DFT results

WMoSTe3 (No. 8), vanadium substitutional on tungsten, 1 out of 4 / r2SCAN (remark: doubtful: the moment doesn't fit the electron count, so bands are partly filled on this k-mesh) / total magnetization of the cell 0.556 μ_B / maximum local spin moment 0.374 μ_B
Ni2AlP (No. 14) / PBEsol (remark: without LO-TO splitting) / maximum zone-center phonon frequency (no LO-TO splitting) 417 cm-1
Th2Pd2In (No. 127), (100) surface plane, 15.6 Å thick / PBEsol / near-Fermi-level density of states (DOS, window half-width ≈ 0.2 eV) 0.843 states/eV per atom
SrAuAg (No. 62), barium substitutional on strontium (Ba_Sr), 1 out of 8 / HISS / near-Fermi-level density of states (DOS, window half-width ≈ 0.4 eV) 0.288 states/eV per atom
TiSi2C3 (Imm2) / PBEsol (remark: doubtful) / hole conductivity effective mass (directional harmonic mean) 1.446 m_e
Pd2Au2Al (No. 139), (110) surface plane, 8.2 Å thick / PBEsol / near-Fermi-level density of states (DOS, window half-width ≈ 0.2 eV) 0.275 states/eV per atom
Gd3InO6 (No. 36), neutral native gadolinium interstitial (Gd_i), supercell of 40 atoms / PBEsol / total magnetization of the cell 90 μ_B / maximum local spin moment 6.844 μ_B
BaAl2S4 (barium aluminum sulfide) (No. 97), (100) surface plane, 3.8 Å thick / LDA (remark: doubtful: it includes the strain energy of another functional's geometry) / surface energy γ 0.4 J/m²
InSb3S6 (P21/m), sheet, 2 layers / rVV10 (remark: doubtful: the cells may differ in a second way, such as a distortion that only some of them made, so their differences needn't come from the stated change) / hole conductivity effective mass (directional harmonic mean) 0.701 m_e
TaW3S5Se3 (Pm), neutral S vacancy (site 2 of 5), 24-atom cell, from the pure elements / LDA (remark: doubtful: it includes the strain energy of another functional's geometry) / E_f 4.4 eV
CrFe3Sb4 (No. 164) / PBEsol+DMFT / max. long-lived d moment (PM state) 2.997 μ_B / maximum instantaneous local moment of a d shell 3.334 μ_B
MgScGa (No. 194), (10-10) surface plane, 12.3 Å thick / PBEsol / surface energy γ 1.7 J/m²